DFT results

According to r2SCAN with semicore states, an O atom (bonded to 1 In, 1 Ga and 1 Zn at 1.83 to 2.11 Å) in amorphous In-Ga-Zn oxide (In:Ga:Zn = 2:2:1) (defect-free, quenched sample 8) (remark: such values missed their lab check; a learned potential made the glass) has a ¹⁷O quadrupolar coupling constant C_Q of 3.26 MHz. At the r2SCAN on r2SCAN+rVV10 geometries level, a surface Ga atom (bonded to 4 O, and to Cl of the adsorbate; 1.9 Å below the adsorbate-free surface's top heavy atom) beside intact adsorbed BCl3 on pristine surface of amorphous InGaZnO4 (coverage 0.86 per nm²) (remark: one small patch, and a learned potential made the glass; partly dissociated, with a bond stretched by over 18%; at best metastable, as a reacted form is lower) shows a Bader atomic charge q(Ga) in the electronic ground state of 1.86 e and a net Bader charge of the core-ionized gallium atom, core-hole charge included of 2.22 e. According to harmonic transition-state theory on RPBE//rev-vdW-DF2, HCOOH(ads) → CHOH(ads) + O(ads) on Mo(110) at a F precoverage of 7.1 nm⁻² (1.12 nm² cell) (remark: the barrier may be too high, as the path starts above the reactants' lowest state; the layer rearranges into a higher form than its reference, and a lower one may exist; any barrier to entering the layer is left out) has a base-10 logarithm of the reaction probability per incident gas molecule at 300 °C, if not blocked by the layer of -7.0. According to RPBE on rescaled r2SCAN geometries, a free-standing 1.25 nm diameter [110] nanowire of NbP in I41md (36 atoms per repeat, as Nb18P18, 300 K, current along the wire) (remark: not checked against measurements; partly reconstructed from the ideal cut; functionals differ widely on its moments; its moments gain little, and may vanish with more k-points; the k-mesh may miscount a channel) has a ballistic conductance for a Fermi level shift of -0.2 eV of 3.53 G₀, a ballistic conductance for a Fermi level shift of -0.1 eV of 3.22 G₀, a ballistic conductance for a Fermi level shift of +0.1 eV of 2.68 G₀ and a ballistic conductance for a Fermi level shift of +0.2 eV of 3.30 G₀. According to HSE06, a C interstitial defect (C_{i}) in c-BN (with the pure elements as reservoirs) (remark: a lower state may be missing; not checked against measurements) has a formation energy (charge -2, Fermi level at VBM) of 20.30 eV. According to LAK on r2SCAN geometries, crystalline InGaZnO4 (R3m) at a substitutional Sb doping level of 1.4×10²¹/cm³ (Zn-site fraction 11.1%) (crystal with Ga and Zn in separate layers, periodic array of neutral dopants, at the undoped r2SCAN lattice, no spin-orbit coupling) (remark: not checked against measurements) has a change in VBM energy due to doping, with the host atom cores as reference of -0.160 eV, a spectral weight retained by the valence band edge of 78 %, a Sb-projected weight of the valence-band edge of 0.3 %, a CBM energy of the doped crystal relative to the pristine CBM, after alignment at the host cores of 0.551 eV, a remaining spectral weight at the bottom of the conduction band of 57 % and a Sb contribution to the conduction band minimum of 14 %. According to PBEsol, NdScO3 (perovskite) (stress-free, space group Pnma, pseudocubic axes a ≤ b ≤ c) (remark: the same calculation in r2SCAN+rVV10 missed its lab check) has a soft-mode frequency (E ∥ a) of 147 1/cm, a frequency of the soft mode polarized along b of 168 1/cm, a soft-mode frequency (E ∥ c) of 168 1/cm, a fractional soft-mode contribution to ε_ion along a of 0.52, a soft-mode fraction of the ionic dielectric constant along b of 0.28 and a ratio of the soft-mode dielectric strength to the ionic permittivity along c of 0.28. At the RPBE//rev-vdW-DF2 level, CH2CHCHCCHCH_ads on copper (111) (remark: the same calculation in rev-vdW-DF2 missed its lab check) shows a reaction energy of formation from gaseous CH4 and gaseous H2 of 9.78 eV. According to HSE06, P at the O position (P_{O}) in monoclinic ZrO2 in P2_1/c (on the 4e site with 3 Zr + 1 O neighbours at a mean 2.21 Å) (remark: an unsure finite-size correction; the host's gap may be too narrow; not checked against measurements) has a (+5/+3) CTL above the VBM of 2.69 eV and a (+5/+3) CTL below the CBM of 2.58 eV. At the r2SCAN with HSE06 band edges level, Na on Si's site in GeSi3 in P-4m2 (an ordered alloy, on the 2g site with 2 Si + 2 Ge neighbours at a mean 2.38 Å, with the pure elements as reservoirs) (remark: not converged with the cell's size; not checked against measurements) shows a midgap formation energy of 3.48 eV and an equilibrium charge state for a mid-gap Fermi level of 0.00 e. At the ωB97X-D3(BJ) level, gaseous MoCl(NMe2)⁻ (sextet, anion of: chloro(dimethylamido)molybdenum) (remark: a ground state's spin is unsure) shows a r(Mo-Cl) of 2.474 Å, a r(Mo-N) of 2.107 Å and a Cl–Mo–N interatomic angle of 180 deg. According to r2SCAN+rVV10//rev-vdW-DF2, Ru(CH3CH)_ads on ruthenium (10-11) (remark: the same calculation in rev-vdW-DF2 missed its lab check) has a formation energy referenced to solid Ru and gas-phase CH4 and H2 of 1.82 eV. At the ωB97M-V//ωB97X-D3(BJ) level, gaseous Ga(C2H4)(C2H5)2 shows a lowest-energy spin multiplicity of 2. According to ωB97M-V//ωB97X-D3(BJ), the unimolecular decomposition VOF3⁻ → F⁻ + VOF2 in vacuum (remark: not checked against measurements) has a fragmentation energy at 0 K of 4.37 eV. According to ωB97M-V//ωB97X-D3(BJ), the reactant complex of the gas-phase abstraction Rh(C2H4)2(acac) + CH3 → Rh(CH3C(O)CHC(CH2)O)(C2H4)2 + CH4 (doublet; acac: acetylacetonate) (remark: not checked against measurements) has a 298 K enthalpy referenced to the isolated reactants of -47.7 kJ/mol. According to r2SCAN+rVV10, one In atom on free-standing monolayer 1T-PtSe2 with one Pt vacancy (remark: not checked against measurements; may not be converged; a trap on the path costs more to leave; from below, a trap on the path costs more to leave; leaving the opening costs more) has an Ea for penetration of the sheet from above, from the landing site of 0.36 eV and an out-of-plane diffusion barrier across the sheet from the bottom side, from the landing site of 1.02 eV.